First-principles data

LDA predicts that H8PNF2 in F-43m has a volume of 7.0 A^3/atom.

N12 predicts that AuNa2KSe2 in Pnnm has a Voigt–Reuss–Hill shear modulus of 9.48 GPa, an aggregate Young's modulus Y (VRH) of 24.54 GPa, a Poisson's ratio from the Hill-averaged bulk and shear moduli of 0.294, a polycrystalline longitudinal sound velocity of 2.686 km/s and a transverse sound velocity vt of the polycrystalline aggregate of 1.450 km/s.

PBEsol predicts that Ru2CaP2 in I4/mmm (on the lattice of CaCo2P2) has a lowest optical phonon frequency at Γ (imaginary shown as negative) of 163.5 1/cm.

r2SCAN gives NiPd2 in I4/mmm (+3% uniaxial strain along [001], other dimensions held) a DOS within ~0.2 eV of EF of 0.930 states/eV per atom, an average Fermi velocity of 3.909 10⁵ m/s, a spin polarisation near the Fermi level of -71.13 %, a maximum local spin moment of 1.076 μB, an E_strain of 8.686 meV/atom and a uniaxial stress (tension positive) of 6.397 GPa.

r2SCAN+D3(BJ)-ATM predicts that TaInTlKSe4 in I222 has an enthalpy of formation of -0.86 eV/atom.

MACE-MPA-0 (machine-learned potential) gives YGe3 in Cmcm (+2.4% biaxial strain in the (010) plane) a volume of 21.8 A^3/atom.

HSE06 predicts that ordered Ta0.5Nb0.5N in P-6 (remark: doubtful: it includes the strain energy of another functional's geometry) has an enthalpy of formation of -1.30 eV/atom.

rev-vdW-DF2 predicts that CrV4 in R-3m (at 12 GPa) has a calculated energy gap of 0.00 eV.

r2SCAN+rVV10+SOC gives Nb2TaS2Se4 in P3m1 a DOS within ~0.2 eV of EF of 0.607 states/eV per atom.

HSE06 predicts that BaSeBr in Immm (-1.5% uniaxial strain along [010]) has a calculated direct gap Eg,dir of 2.779 eV.

MACE-MPA-0 (machine-learned potential) predicts that orthorhombic perovskite PbBaO3 has an enthalpy of formation of -1.85 eV/atom.

PBEsol predicts that Ba4SrTe5 in I4/mmm has a lowest optical phonon frequency at Γ (imaginary shown as negative) of 25.21 1/cm, an average high-frequency dielectric constant of 6.256 and a direction-averaged n(0) of 2.501.

LDA predicts that Ta4VC2N3 in P3m1 has a DOS within ~0.2 eV of EF of 0.469 states/eV per atom.

BEEF-vdW predicts that C3BrN in P2_1/m has a calculated direct gap Eg,dir of 3.857 eV.

PBEsol gives CaK2H3F in Immm (+0.5% biaxial strain in the (001) plane) an E_strain of 0.126 meV/atom and an avg. in-plane stress (+ = tension) of 0.345 GPa.

HSE06 gives Gd2Si2O7 in C2/m (+1.5% biaxial strain in the (100) plane, other dimensions held) a lowest optical phonon frequency at Γ (imaginary shown as negative) of 80.76 1/cm.

rVV10 predicts that 1T-ZrTe2 (+4.5% uniaxial strain along [1-100], other dimensions held) has a DOS within ~0.2 eV of EF of 0.289 states/eV per atom, an average Fermi velocity of 3.554 10⁵ m/s, an E_strain of 12.80 meV/atom and a uniaxial stress (tension positive) of 2.851 GPa.

WC predicts that Sc3Rb2KTe6 in Cm (remark: doubtful: it includes the strain energy of another functional's geometry) has an enthalpy of mixing ΔH_mix from the R3m end members RbScTe2 and KScTe2 of 1.766 meV/atom.

r2SCAN gives ZnBeS2 in P3m1 (-2% uniaxial strain along [1-100]) a calculated direct gap Eg,dir of 3.731 eV.

r2SCAN predicts that NiCaN in P4_2/mmc has an enthalpy of formation of -0.78 eV/atom.

LDA+SOC predicts that PbCl4 in C2/c (at 3 GPa) has a lowest optical phonon frequency at Γ (imaginary shown as negative) of 39.22 1/cm.

r2SCAN+D3(BJ) predicts that S in Cmcm (remark: without LO-TO splitting) has a highest-frequency Γ mode without LO–TO splitting of 746 1/cm. As measured, S (orthorhombic (rhombic), Fddd) has a highest zone-centre phonon of 473 cm⁻¹ (polycrystal, 300 K, Raman-active Ag internal mode, Raman scattering).

vdW-DF3-opt2 gives AlCu3 in P6_3/mmc a calculated energy gap of 0.00 eV.

r2SCAN+D3(BJ) predicts that GeBiTe3 in R-3 (+1.5% uniaxial strain along [1-100]) has a lattice parameter a of 7.436 Å, a c lattice constant of 21.58 Å, a calculated density of 6.470 g/cc, an average nearest-neighbor distance of 2.671 Å, a shortest Te–X distance (X in the first shell) of 2.592 Å and a largest Te–ligand distance in the first coordination shell of 2.595 Å.